Calculated properties

Crystal & Space group & System & Functional & Remark & Result \\
\hline
cubic MnCo2Al & Fm-3m & (110) surface plane, 6.0 Å slab & PBEsol+DMFT & - & largest persistent d-electron local moment in the paramagnet 3.481 μB; largest instantaneous d-shell moment m_inst 3.651 μB \\
rhombohedral Hf3NbMn8 & R3m & neutral Mn vacancy (site 3 of 4), 36-atom supercell & BEEF-vdW & - & density of states within about 0.4 eV of the Fermi energy 1.216 states/eV per atom; spin polarisation in the vicinity of the Fermi level 21.03 %; total magnetization of the cell 14.44 μB; maximum site-projected spin moment 1.204 μB \\
tetragonal Mn3Si4 & I4/mmm & In at the Si position (next to 8 Mn and 6 Si), 1/20 substitution & DFT-PBEsol & - & a-axis lattice constant 2.903 Å; c-axis lattice parameter 18.53 Å; average of the 14 shortest interatomic distances from the doping site 2.699 Å; relative change in volume per atom 2.791 % \\
trigonal AuNiBi2 & P-3m1 & (10-10) surface plane, 3.8 Å slab & vdW-DF3-opt1 & doubtful: it includes the strain energy of another functional's geometry & surface formation energy 0.59 J m-2 \\
tetragonal FrNaH2 & P4/nmm & - & DFT-PBEsol & - & E_f -0.17 eV atom⁻¹ \\
Fe5Ag3PtNi & Pmm2 & - & DFT-PBEsol & - & calculated energy gap 0.00 eV \\
rhombohedral AgSn2TeSe3 & R-3m & neutral Ar interstitial defect, relative to the pure elements, supercell of 28 atoms & DFT (r2SCAN) & doubtful: a reported test of magnetic order or of stability may not show what is said of it & ΔE_f 0.74 eV \\
tetragonal YAg2Si2 & I4/mmm & Ti at the Y position, 1/5 substitution & r2SCAN+rVV10 & - & density of states within about 0.4 eV of the Fermi energy 0.260 states/eV per atom; spin polarisation in the vicinity of the Fermi level 14.65 %; maximum site-projected spin moment 1.087 μB \\
orthorhombic YNbIr2Sb2 & Pmn21 & (110) surface plane, 8.0 Å slab & PET-MAD-S 1.6+D3(BJ) (machine-learned potential) & - & surface formation energy 1.97 J m-2 \\
Ag2InAlTe4 & I-4 & Pb substituting for In, 1 in 5 & LC-ωPBE & - & total magnetization of the cell 1 μB; maximum site-projected spin moment 0.133 μB \\
orthorhombic Y2CoRh3B4C2 & C222 & - & OFR2 & - & density of states within about 0.4 eV of the Fermi energy 0.476 states/eV per atom \\
monoclinic YAg7Al5 & C2 & Ga at the Al position (next to 6 Ag and 4 Al), 1/10 substitution & DFT-PBEsol & - & density of states within about 0.4 eV of the Fermi energy 0.292 states/eV per atom \\
orthorhombic MnFeGa12 & Amm2 & Al at the Ga position (next to 1 Fe and 10 Ga), 1/24 substitution & DFT (r2SCAN) & doubtful: the cells may differ in a second way, such as a distortion that only some of them made, so their differences needn't come from the stated change & density of states within about 0.4 eV of the Fermi energy 0.309 states/eV per atom \\
Ni2Zr3Ge4 & C2/m & - & PET-OMat-S (machine-learned potential) & - & lowest zone-centre optic mode frequency (negative when imaginary) 90.82 cm-1 \\
monoclinic CsRb3Pd2Se4 & Cm & - & DFT (r2SCAN) & - & bulk modulus K 29 GPa \\
Fe2Co2Ge & - & (0001) slab, approximately 12 Å thick, indexed in the ordered unit cell, with Ni on the outermost Fe sites & DFT (r2SCAN) & - & calculated energy gap 0.00 eV \\